DFT results

We ran DFT (PBEsol) on rhombohedral HgTe$_{2}$Zn(11$\bar{2}$0) (space group R3m) (thickness t = 6.7 Å) and found that its CBM depth below vacuum is 4.00 eV.